First-principles data

Compound, Space group, Theory, Theoretical least direct gap [eV]
CoMnCr4S8, F-43m, r²SCAN, 1.03